First-principles data

Y6P2TeSe3 in C2/m, (0 0 1) slab, Te-terminated, with Y beneath and, on the other side, Y-terminated, with Se beneath by r2SCAN → mean surface energy 0.90 J/m², mean tensile surface stress averaged over directions 1.3 N/m
Ru7Ta in P-6m2, (10-11) slab, terminated by half a plane of Ru, with 2 Ru and TaRu beneath by r2SCAN → mean surface energy 3.09 J/m², mean tensile surface stress averaged over directions 3.2 N/m
Au2GdSi2 in I4/mmm, (1 0 1) slab, Au-terminated, with Si beneath and, on the other side, Gd-terminated, with Au beneath by r2SCAN → mean surface energy 1.19 J/m², mean tensile surface stress averaged over directions 1.2 N/m
As5Te7I in Cm, (1 0 -1) slab, Te-terminated, with Te and Te beneath and, on the other side, I-terminated, with Te beneath by r2SCAN+rVV10 → mean surface energy 0.19 J/m², mean tensile surface stress averaged over directions 0.2 N/m
Fe3Pd2Pt in Cmmm, (001) surface, ending in 3 Fe over Pd2Pt and, on the other side, ending in Pd2Pt over 3 Fe by r2SCAN → mean surface energy 2.14 J/m², mean tensile surface stress averaged over directions 1.4 N/m
Nb7TaLi8O24 in R3, (10-10) slab, terminated by 4 O, with Li4Nb4O4 beneath and, on the other side, terminated by 4 O, with Li4TaNb3O4 beneath by r2SCAN → mean surface energy 1.21 J/m², filled surface states above valence top 0.22 eV, empty surface states below conduction bottom 0.58 eV, mean tensile surface stress averaged over directions -0.1 N/m
Au2InAlTe4 in I-4, (102) surface, ending in Te over Au2InAlTe3 and, on the other side, ending in Au2InAlTe3 over Te by r2SCAN+rVV10 → mean surface energy 0.34 J/m², mean tensile surface stress averaged over directions 0.4 N/m
PtNi3Si4 in Pm, (0 0 1) slab, Si-terminated, with Ni, Ni, Si and Si beneath and, on the other side, Si-terminated, with Pt beneath by r2SCAN → mean surface energy 1.76 J/m², mean tensile surface stress averaged over directions 0.7 N/m